Calculated properties

- Y-Sc-Mg compound YSc₆Mg in P6̄m2: DFT-r2SCAN reflectance (450 nm) 58 %, reflectance (550 nm) 54 %, reflectance (633 nm) 53 %, reflectance (650 nm) 53 %
- Ba1 Ge1 Ir2 P1 in I4mm: DFT-r2SCAN reflectance (450 nm) 35 %, reflectance (550 nm) 49 %, reflectance (633 nm) 48 %, reflectance (650 nm) 47 %
- V-W-Al compound V₃W₃Al₂ in R32: DFT-r2SCAN reflectance (450 nm) 57 %, reflectance (550 nm) 58 %, reflectance (633 nm) 59 %, reflectance (650 nm) 60 %
- Sr-Ca-Pd compound SrCaPd in Pnma: DFT-r2SCAN reflectance (450 nm) 36 %, reflectance (550 nm) 49 %, reflectance (633 nm) 60 %, reflectance (650 nm) 61 %
- Pt5CuZn4 in P4/mmm: DFT-r2SCAN reflectance (450 nm) 55 %, reflectance (550 nm) 57 %, reflectance (633 nm) 59 %, reflectance (650 nm) 60 %
- Ti₄ZnGaN₂ (titanium zinc gallium nitride) in P6̄m2: DFT-r2SCAN reflectance (450 nm) 50 %, reflectance (550 nm) 51 %, reflectance (633 nm) 51 %, reflectance (650 nm) 52 %
- La-Pd-Zn-Sn compound La₂Pd₄ZnSn₃ in P4̄m2: DFT-r2SCAN reflectance (450 nm) 33 %, reflectance (550 nm) 52 %, reflectance (633 nm) 53 %, reflectance (650 nm) 54 %
- Ti-Mo-Ni compound Ti₆Mo₅Ni in Cmmm: DFT-r2SCAN reflectance (450 nm) 55 %, reflectance (550 nm) 54 %, reflectance (633 nm) 59 %, reflectance (650 nm) 61 %